isolated Co adatom on strained Cu(111) (in-plane εxx = εyy = −3%); RPBE (remark: the same calculation in r2SCAN+rVV10 missed its lab check on metal adatoms); adatom adsorption energy E_ads (gas-phase atom as zero, negative if bound): -2.321 eV